Computed values

We ran r²SCAN+D3(BJ) on Al$_3$B$_3$N$_5$As [Cm] and found that its N(E) within ~0.4 eV of E$_F$ is 0.086 states/eV per atom.
We ran PBEsol on In$_2$BPAs$_2$ [Pm] and found that its N(E) within ~0.4 eV of E$_F$ is 0.143 states/eV per atom.
When Ca$_8$Zn$_6$AlCd [Cmmm] is calculated with r²SCAN, the N(E) within ~0.4 eV of E$_F$ is 0.610 states/eV per atom.
We ran PBEsol on V$_2$CrCo$_9$ [P4/mmm] and found that its N(E) within ~0.4 eV of E$_F$ is 1.076 states/eV per atom, its Voigt–Reuss–Hill shear modulus is 174.7 GPa, its Hill-averaged Young's modulus is 435.0 GPa, its C$_{11}$ is 446.3 GPa, its C$_{12}$ is 203.6 GPa and its C$_{13}$ is 203.1 GPa.
When Ti$_8$Al$_4$CN$_3$ [P$\bar{3}$m1] (uniaxially strained by -2% along [1$\bar{1}$00]) is calculated with LDA, the N(E) within ~0.4 eV of E$_F$ is 0.437 states/eV per atom.
We ran r²SCAN on Ni$_6$CuAgGa$_4$ [I4/mmm] ((100) in-plane biaxial strain of +1%) and found that its N(E) within ~0.4 eV of E$_F$ is 0.482 states/eV per atom, its strain energy E$_s$ is 2.045 meV per atom and its mean in-plane stress σ$_∥$ (positive = tensile) is 2.615 GPa.
When Mn$_5$Co$_6$Ge [Immm] (uniaxially strained by +2% along [001]) is calculated with r²SCAN, the N(E) within ~0.4 eV of E$_F$ is 0.673 states/eV per atom, the spin polarization ratio near the Fermi energy is 56.10 %, the maximum local spin moment is 3.163 μ_B, the strain energy E$_s$ is 4.568 meV per atom and the longitudinal stress in uniaxial tension (+) or compression (−) is 6.265 GPa.
When HfSnSi$_4$CGe$_5$ [R3] is calculated with r²SCAN, the N(E) within ~0.4 eV of E$_F$ is 0.413 states/eV per atom.
We ran HSE06 on TiAl$_2$ [I4$_1$/amd] ((100) in-plane biaxial strain of -2.4%) and found that its N(E) within ~0.4 eV of E$_F$ is 0.298 states/eV per atom.
We ran r²SCAN on RuPN [P21/c] and found that its N(E) within ~0.4 eV of E$_F$ is 0.309 states/eV per atom and its ΔE relative to the Pmn21 configuration is 108.4 meV per atom.
When MnCo$_2$Al$_3$ [I4/mmm] is calculated with r²SCAN (remark: doubtful), the N(E) within ~0.4 eV of E$_F$ is 0.437 states/eV per atom, the spin polarization ratio near the Fermi energy is -30.79 % and the maximum local spin moment is 2.839 μ_B.
We ran PBEsol on Pb$_4$Zn$_3$Se$_7$ [R3m] and found that its N(E) within ~0.4 eV of E$_F$ is 0.095 states/eV per atom.
We ran HSE12s on Zr10MoW [P-1] and found that its N(E) within ~0.4 eV of E$_F$ is 1.072 states/eV per atom.
We ran HSE06 on HfNb$_3$O$_8$ [R$\bar{3}$m] ((0001) in-plane biaxial strain of -1%) and found that its N(E) within ~0.4 eV of E$_F$ is 0.663 states/eV per atom.
We ran r²SCAN on BaFePtO6 [P-31c] (on the lattice of BaRuPtO6) and found that its N(E) within ~0.4 eV of E$_F$ is 0.418 states/eV per atom, its spin polarization ratio near the Fermi energy is 48.26 % and its maximum local spin moment is 2.462 μ_B.
When ordered NbMo$_{0.5}$W$_{0.5}$Se$_4$ [Pm] is calculated with HSE06+D3(BJ), the N(E) within ~0.4 eV of E$_F$ is 0.286 states/eV per atom.